Calculated properties

aqueous cleavage of the Ga-O bond of Ga(OH)2(H2O)-OIn(OH)2(H2O) (a cluster model of an oxide of In, Ga, Zn or Sn, such as IGZO or ITO) by F⁻, 3 additional explicit waters, etchant concentration 1 mol/L, via initial coordination of the entering group to the metal by r2SCAN-D4/SMD//B3LYP-D4 (remark: this method missed its lab check; includes the metal's uptake of water; the metal may hold too few waters; forms with a further bridge, which can be much lower, were left out) → Gibbs free energy of the reactant complex relative to the separated reactants at 25 °C -36.7 kJ/mol, activation free energy from the separated reactants to the first transition state (Ga–F bond formation) at 25 °C -11.2 kJ/mol, relative free energy of the pre-cleavage intermediate carrying a new non-aqua ligand on the metal (25 °C, sum of isolated reactants set to zero) -37.9 kJ/mol, relative free energy of TS2 at 25 °C (Ga-O cleavage, separated reactants taken as zero) -15.6 kJ/mol, ΔG of the product complex vs. separated reactants (25 °C) -24.3 kJ/mol
the aqueous cleavage of the Si-O bond of SiF-O at a corner of the cage Si4O6, whose other corners bear H (a cluster model of SiO2) by acid hydrolysis with H3O⁺, 3 further explicit waters, etchant at 1 mol/L, associative path by ωB97M-V/SMD//B3LYP-D4 (remark: this method missed its lab check; probably too high, as the hydronium must stay beside the bond) → Gibbs free energy of the reactant complex relative to the separated reactants at 25 °C 39.5 kJ/mol, relative Gibbs energy of TS1 (Si-O bond forming and H transfer, 25 °C, separated reactants taken as zero) 58.8 kJ/mol, Gibbs free energy of the first intermediate (adduct) relative to the separated reactants at 25 °C 53.4 kJ/mol, G_rel of the second TS (H transfer and Si–O bond formation, 25 °C, zero at the isolated reactants) 63.7 kJ/mol, Gibbs free energy change from the separated reactants to the second intermediate, an adduct, at 25 °C 47.1 kJ/mol, ΔG(separated reactants → H-transfer TS3) at 25 °C 50.8 kJ/mol
hydrolysis of the Ge–Si bond in the SiGe cluster model GeF₃-SiH₃ by H2O in aqueous solution, extra explicit H2O: 3, medium: pure water, mechanism: associative by ωB97M-V/C-PCM//B3LYP-D4 (remark: this method missed its lab check) → Gibbs free energy of the reactant complex relative to the separated reactants at 25 °C 5.8 kJ/mol, relative Gibbs energy of the intermediate adduct (25 °C, separated reactants taken as zero) 9.5 kJ/mol, Gibbs energy change from the separated reactants to transition state 2 (Ge–Si bond scission accompanied by 2 hydrogen transfers) at 25 °C 193.1 kJ/mol, ΔG of the product complex vs. separated reactants (25 °C) 8.7 kJ/mol
the aqueous cleavage of the Ge-H bond of GeH(GeH3)2-H (a cluster model of germanium) by OH⁻, 1 further explicit water, etchant at 1 mol/L, direct path with no adduct by PBE0-D3(BJ)/SMD//B3LYP-D4 (remark: this method missed its lab check; with so few waters the separated reactants lie too high, so the etchant seems too reactive) → Gibbs free energy of the reactant complex relative to the separated reactants at 25 °C 25.9 kJ/mol, relative Gibbs energy ΔG of the intermediate (bond cleaved, incoming group bound to the central atom, 25 °C, separated reactants as zero) 89.6 kJ/mol, relative free energy of the second transition structure (H transfer) at 25 °C, with the sum of the isolated reactants set to zero 92.4 kJ/mol, ΔG of the product complex vs. separated reactants (25 °C) 23.8 kJ/mol
aqueous oxidation of the Si-As bond of SiH2(OH)-AsH2 (a cluster model of arsenic-doped silicon) by peracetic acid, with 3 extra water molecules treated explicitly, 1 mol L⁻¹ etchant, oxidation via a multistep mechanism by ωB97M-V/SMD//B3LYP-D4 (remark: this method missed its lab check) → Gibbs free energy of the reactant complex relative to the separated reactants at 25 °C 18.9 kJ/mol, Gibbs energy of the first transition state relative to the separated reactants (As-O forms and O-O breaks, 25 °C) 93.5 kJ/mol, Gibbs energy of the first intermediate relative to the separated reactants (with the bond whole after the oxidant has split, 25 °C) -235.9 kJ/mol, ΔG‡(TS2) with respect to the separated reactants for Si–O bond formation at 25 °C -221.1 kJ/mol, Gibbs energy of the second intermediate relative to the separated reactants (adduct after the oxidant has split, 25 °C) -251.5 kJ/mol, free energy at 25 °C of the third activated complex (cleavage of the Si-As bond) with the separated reactants taken as zero -235.8 kJ/mol
the aqueous cleavage of the Si-N bond of Si(OSiH3)3-NHSiH3 (a cluster model of silicon oxynitride) by HF2⁻, 3 further explicit waters, etchant at 1 mol/L, associative path by ωB97M-V/C-PCM//B3LYP-D4 (remark: this method missed its lab check) → Gibbs free energy of the reactant complex relative to the separated reactants at 25 °C 35.2 kJ/mol, activation free energy from the separated reactants to the first transition state (Si–F bond formation) at 25 °C 55.8 kJ/mol, Gibbs free energy of the first intermediate (adduct) relative to the separated reactants at 25 °C 34.7 kJ/mol, relative free energy of the second transition structure (H transfer) at 25 °C, with the sum of the isolated reactants set to zero 48.2 kJ/mol, Gibbs free energy change from the separated reactants to the second intermediate, an adduct, at 25 °C 24.8 kJ/mol, free energy at 25 °C of the third activated complex (cleavage of the Si-N bond) with the separated reactants taken as zero 40.0 kJ/mol
HF-promoted aqueous Si–Cl hydrolysis in SiH(SiH₃)₂–Cl (a model cluster for Si after halogen etching), 3 additional explicit water molecules, 1 M etchant, associative mechanism by ωB97M-V/SMD//B3LYP-D4 (remark: this method missed its lab check) → Gibbs free energy of the reactant complex relative to the separated reactants at 25 °C 30.8 kJ/mol, relative Gibbs energy of the intermediate adduct (25 °C, separated reactants taken as zero) 29.7 kJ/mol, Gibbs energy change from the separated reactants to transition state 2 (Si–Cl bond scission accompanied by 3 hydrogen transfers) at 25 °C 33.2 kJ/mol, ΔG of the product complex vs. separated reactants (25 °C) 21.3 kJ/mol
the aqueous oxidation of the Si-Ge bond of Si(OH)3-GeH3 (a cluster model of SiGe) by peracetic acid, 3 further explicit waters, etchant at 1 mol/L, multistep oxidation by LC-ωPBE-D3(BJ)/SMD//B3LYP-D4 (remark: this method missed its lab check) → Gibbs free energy of the reactant complex relative to the separated reactants at 25 °C 21.6 kJ/mol, relative Gibbs energy of TS1 (Si-O bond forming and H transfer, 25 °C, separated reactants taken as zero) 89.2 kJ/mol, Gibbs free energy of the first intermediate (adduct) relative to the separated reactants at 25 °C 70.1 kJ/mol, Gibbs free energy change from the separated reactants to the second intermediate, an adduct, at 25 °C 49.4 kJ/mol, Gibbs energy of the third transition state relative to the separated reactants (Ge-O forms, Si-Ge breaks, O-O breaks and H transfer, 25 °C) 91.7 kJ/mol, ΔG of the product complex vs. separated reactants (25 °C) -460.2 kJ/mol